{"compound": "TiSeTe", "space_group": "R3m, No. 160", "system": "sheet, layer count 1", "method": "MACE-MPA-0 (machine-learned potential)", "remark": "doubtful: it includes the strain energy of another functional's geometry", "heat of formation [eV atom⁻¹]": -0.8}
{"compound": "KMgAs", "space_group": "P63mc", "method": "PET-OMat-S (machine-learned potential)", "heat of formation [eV atom⁻¹]": -0.5}
{"compound": "InAl2BP4", "space_group": "P3m1, No. 156", "method": "PET-MAD-S 1.6+D3(BJ) (machine-learned potential)", "heat of formation [eV atom⁻¹]": -0.3}
{"compound": "Ba2Sr2MoRuO8", "space_group": "Amm2, No. 38", "method": "DFT (r2SCAN)", "remark": "doubtful: it includes the strain energy of another functional's geometry", "heat of formation [eV atom⁻¹]": -2.6}
{"compound": "WVC2", "space_group": "Pmm2, No. 25", "method": "MACE-MPA-0 (machine-learned potential)", "heat of formation [eV atom⁻¹]": -0.2}
{"compound": "Al3GaAs4", "space_group": "P-43m", "method": "DFT (PBEsol)", "remark": "doubtful: it includes the strain energy of another functional's geometry", "heat of formation [eV atom⁻¹]": -0.4}
{"compound": "In4Sb3N", "space_group": "P-43m, No. 215", "method": "DFT (r2SCAN)", "heat of formation [eV atom⁻¹]": 0.0}
{"compound": "YZrPt2", "space_group": "Amm2, No. 38", "method": "PW91", "remark": "doubtful: it includes the strain energy of another functional's geometry", "heat of formation [eV atom⁻¹]": -1.1}
{"compound": "zircon-type ScPO4", "method": "SevenNet-0+D3(BJ) (machine-learned potential)", "heat of formation [eV atom⁻¹]": -3.0}
{"compound": "GaAlO3", "space_group": "R3c, No. 161", "method": "DFT (r2SCAN)", "remark": "doubtful: it includes the strain energy of another functional's geometry", "heat of formation [eV atom⁻¹]": -2.7}
{"compound": "B6N3As2P", "space_group": "Cm, No. 8", "method": "DFT (PBEsol)", "heat of formation [eV atom⁻¹]": -0.2}
{"compound": "SrAlInS4", "space_group": "Ama2, No. 40", "method": "DFT (PBE)", "heat of formation [eV atom⁻¹]": -1.2}
{"compound": "CsRbCl2", "space_group": "P-3m1", "method": "DFT (PBE)", "remark": "doubtful: it includes the strain energy of another functional's geometry", "heat of formation [eV atom⁻¹]": -1.9}
{"compound": "CoAgCuPd", "space_group": "P3m1, No. 156", "method": "DFT (PBE)", "remark": "doubtful: it includes the strain energy of another functional's geometry", "heat of formation [eV atom⁻¹]": 0.3}
{"compound": "TiNbO4", "space_group": "P-421m, No. 113", "method": "MACE-MPA-0 (machine-learned potential)", "heat of formation [eV atom⁻¹]": -2.9}
{"compound": "ordered Ba0.5Sr0.5Hf0.75Zr0.25O3", "space_group": "P4mm, No. 99", "method": "optB86b-vdW", "remark": "doubtful: it includes the strain energy of another functional's geometry", "heat of formation [eV atom⁻¹]": -3.6}
{"compound": "Ru2Al3", "space_group": "I4/mmm, No. 139", "method": "optB86b-vdW", "remark": "doubtful: it includes the strain energy of another functional's geometry", "heat of formation [eV atom⁻¹]": -0.7}
{"compound": "ordered Hf0.5Zr0.5GeO4", "space_group": "Pm, No. 6", "method": "DFT (PBEsol)", "heat of formation [eV atom⁻¹]": -2.5}
{"compound": "ordered AlAs0.25P0.75", "space_group": "P-43m, No. 215", "method": "DFT-LDA", "heat of formation [eV atom⁻¹]": -0.6}
{"compound": "Sc4SbAs3Se8Te4", "space_group": "R3m", "method": "PBE+D3(BJ)", "heat of formation [eV atom⁻¹]": -0.8}
{"compound": "ZrTi2NbB8", "space_group": "Cmmm, No. 65", "method": "DFT (PBE)", "heat of formation [eV atom⁻¹]": -1.0}
{"compound": "ordered Na0.5Li0.5H2N", "space_group": "Fdd2, No. 43", "method": "revPBE", "remark": "doubtful: it includes the strain energy of another functional's geometry", "heat of formation [eV atom⁻¹]": -0.3}
{"compound": "Hf5CN4", "space_group": "I4/m, No. 87", "method": "MACE-MPA-0 (machine-learned potential)", "heat of formation [eV atom⁻¹]": -1.7}
{"compound": "Au3CuSn4", "space_group": "C2/m, No. 12", "method": "PET-MAD-S 1.6 (machine-learned potential)", "heat of formation [eV atom⁻¹]": -0.1}
{"compound": "KPd2O3", "space_group": "R-3m, No. 166", "method": "MACE-MPA-0 (machine-learned potential)", "heat of formation [eV atom⁻¹]": -0.9}
{"compound": "Tl6NbAsSe8", "space_group": "P-43m, No. 215", "method": "DFT (PBE)", "heat of formation [eV atom⁻¹]": -0.4}
{"compound": "ordered In0.25Ga0.25Al0.5P", "space_group": "Pm, No. 6", "method": "DFT (PBEsol)", "remark": "doubtful: it includes the strain energy of another functional's geometry", "heat of formation [eV atom⁻¹]": -0.4}
{"compound": "Hf2TiCN2", "space_group": "Imm2, No. 44", "method": "PET-OMat-S (machine-learned potential)", "heat of formation [eV atom⁻¹]": -1.5}
{"compound": "SnSi2Ge3", "space_group": "I-4m2, No. 119", "method": "PET-OMAD-S (machine-learned potential)", "heat of formation [eV atom⁻¹]": 0.1}
{"compound": "HfSnS4", "space_group": "I41/a, No. 88", "method": "SevenNet-l3i5 (machine-learned potential)", "heat of formation [eV atom⁻¹]": -0.8}
{"compound": "ordered HfNCl0.5Br0.5", "space_group": "R3m, No. 160", "method": "PBE+D3(BJ)", "heat of formation [eV atom⁻¹]": -1.9}
{"compound": "ordered Na0.5Li0.5Ag3I4", "space_group": "F-43m, No. 216", "method": "DFT (PBEsol)", "heat of formation [eV atom⁻¹]": -0.6}